V2W4C3N3 (space group P3m1) was studied in r2SCAN+rVV10, where its DOS near EF (about ±0.4 eV) equals 0.280 states/eV per atom.

rhombohedral Sn7Ge6Si (space group R3m) was studied in DFT (r2SCAN), where its DOS near EF (about ±0.4 eV) equals 0.067 states/eV per atom.

rhombohedral GaAl6N4As3 (space group R3m) was studied in LAK, where its DOS near EF (about ±0.4 eV) equals 0.087 states/eV per atom.

Within hybrid DFT (HSE06), tetragonal CeAsSb (space group P4/nmm) is found to have a DOS near EF (about ±0.4 eV) of 0.398 states/eV per atom.